First-principles data

## BaGe$_{7}$As$_{3}$P$_{9}$ in P1, triclinic
SevenNet-l3i5 (machine-learned potential) results
enthalpy of formation: -0.2 eV atom⁻¹

## Sb2TeSe4 in C2/m
LDA results
enthalpy of formation: -0.1 eV atom⁻¹

## Ru$_{4}$Co$_{5}$ in I4/mmm, tetragonal
HSE06 results
remark: doubtful
enthalpy of formation: 0.1 eV atom⁻¹

## Hf$_{3}$N$_{4}$ in C2/m, monoclinic
r2SCAN+rVV10 results
enthalpy of formation: -1.9 eV atom⁻¹

## Cs$_{2}$PtF$_{6}$ in P$\bar{3}$m1, trigonal
LDA results
enthalpy of formation: -2.5 eV atom⁻¹

## PtNi$_{2}$Cu$_{3}$Al$_{6}$ in I4mm, tetragonal
rVV10 results
remark: doubtful: it includes the strain energy of another functional's geometry
enthalpy of formation: -0.5 eV atom⁻¹

## AgAlSe$_{2}$ in Pna2$_{1}$, orthorhombic
HSE06 results
enthalpy of formation: -0.8 eV atom⁻¹

## Nb4W3Mo2 in P-3m1
PBEsol results
enthalpy of formation: -0.1 eV atom⁻¹

## Au$_{6}$In$_{3}$Sb$_{2}$ in P2$_{1}$/c, monoclinic
rev-vdW-DF2 results
remark: doubtful: it includes the strain energy of another functional's geometry
enthalpy of formation: 0.0 eV atom⁻¹

## Nb$_{6}$CoRh in Pm$\bar{3}$, cubic
PBEsol results
enthalpy of formation: -0.2 eV atom⁻¹

## Sn$_{5}$GeS$_{6}$, free-standing 2D crystal
r2SCAN results
enthalpy of formation: -0.4 eV atom⁻¹

## Ti2TaNb8 in C2/m
HSE06 results
remark: doubtful: it includes the strain energy of another functional's geometry
enthalpy of formation: 0.0 eV atom⁻¹

## SrYCuSeTe$_{2}$ in Cmcm, orthorhombic
PET-OMat-S+D3(BJ) (machine-learned potential) results
enthalpy of formation: -1.3 eV atom⁻¹

## MoRu in C2, monoclinic
r2SCAN results
enthalpy of formation: 0.1 eV atom⁻¹

## NbMoS3Se in Pm, sheet, 1 layer
rVV10 results
enthalpy of formation: -0.9 eV atom⁻¹

## PtNi$_{2}$Cu$_{3}$ in R$\bar{3}$m, rhombohedral
MACE-MPA-0 (machine-learned potential) results
enthalpy of formation: 0.0 eV atom⁻¹